DFT results

We ran r²SCAN on a H interstitial in fluorite-type AuIn2 and found that its ΔV_rel(H_i) is 10.0 Å³ and its M_tot(host cell + one H atom) − M_tot(host cell) is 0.00 μ_B.
We ran r²SCAN on a H interstitial in rock-salt CrN (space group Fm-3m) and found that its ΔV_rel(H_i) is 4.0 Å³ and its M_tot(host cell + one H atom) − M_tot(host cell) is 0.05 μ_B.
We ran r²SCAN on interstitial H in MgGa2N2 (space group P63/mmc) and found that its ΔV_rel(H_i) is 1.3 Å³ and its M_tot(host cell + one H atom) − M_tot(host cell) is 0.98 μ_B.
When a H interstitial in LiAlSnSiN4 (space group I-4) is calculated with r²SCAN, the ΔV_rel(H_i) is 9.2 Å³ and the M_tot(host cell + one H atom) − M_tot(host cell) is 0.00 μ_B.
We ran r²SCAN on a H interstitial in MgInAlSiO6 (space group R3) and found that its ΔV_rel(H_i) is 6.9 Å³ and its M_tot(host cell + one H atom) − M_tot(host cell) is 0.00 μ_B.
We ran r²SCAN+rVV10 on a H interstitial in In4AsP3 (space group P-43m) and found that its ΔV_rel(H_i) is 9.4 Å³ and its M_tot(host cell + one H atom) − M_tot(host cell) is 0.93 μ_B.
When a H interstitial in ReAlGe (space group P4/nmm) is calculated with r²SCAN, the ΔV_rel(H_i) is 2.9 Å³ and the M_tot(host cell + one H atom) − M_tot(host cell) is 0.00 μ_B.
We ran r²SCAN on a H interstitial in Sc3InN4 (space group Pm-3m) and found that its ΔV_rel(H_i) is 3.8 Å³ and its M_tot(host cell + one H atom) − M_tot(host cell) is 0.00 μ_B.
We ran r²SCAN+rVV10 on interstitial H in Pb3BiTe4 (space group Pm-3m) and found that its ΔV_rel(H_i) is 4.0 Å³.
We ran r²SCAN on a H interstitial in Y7MoSi8O28 (space group P1) and found that its ΔV_rel(H_i) is 8.8 Å³ and its M_tot(host cell + one H atom) − M_tot(host cell) is 1 μ_B.